{"formula": "AgMnTaS4", "sg": "Imma", "xc": "r2SCAN", "resistivity × MFP, worst axis [×10⁻¹⁶ Ω m²]": 68.3}
{"formula": "SnPdSrSi2", "sg": "No. 107", "xc": "r2SCAN", "resistivity × MFP, worst axis [×10⁻¹⁶ Ω m²]": 23.5}
{"formula": "Ca7Sb3N2", "sg": "No. 65", "xc": "r2SCAN", "resistivity × MFP, worst axis [×10⁻¹⁶ Ω m²]": 104}
{"formula": "Bi2Sn3In2", "sg": "No. 58", "xc": "r2SCAN+rVV10", "resistivity × MFP, worst axis [×10⁻¹⁶ Ω m²]": 23.0}
{"formula": "LaScPd2Si2", "sg": "P-3m1", "xc": "r2SCAN", "resistivity × MFP, worst axis [×10⁻¹⁶ Ω m²]": 18.9}
{"formula": "SnCoTb", "sg": "No. 62", "xc": "r2SCAN", "resistivity × MFP, worst axis [×10⁻¹⁶ Ω m²]": 50.7}
{"formula": "In3Cu8Ca", "sg": "No. 160", "xc": "r2SCAN", "resistivity × MFP, worst axis [×10⁻¹⁶ Ω m²]": 14.0}
{"formula": "Pt4Hf3Si4", "sg": "No. 71", "xc": "r2SCAN", "resistivity × MFP, worst axis [×10⁻¹⁶ Ω m²]": 79.6}